Computed values

Co2Ag2Cu intermetallic, (001)-oriented slab, ~11 Å thick, indexed on the ordered crystal's axes, outermost Ag replaced by Ni by PBEsol -> average DOS within approximately ±0.2 eV of the Fermi level 1.064 states/eV per atom, spin polarization ratio near the Fermi energy -69.00 %, highest spin moment of any atom 1.775 μ_B
monoclinic yttrium gallium telluride (Y6GaTe5) (C2/m) by r²SCAN -> lattice constant a 7.551 angstrom, unit-cell edge length b 13.01 angstrom, lattice parameter c 7.528 angstrom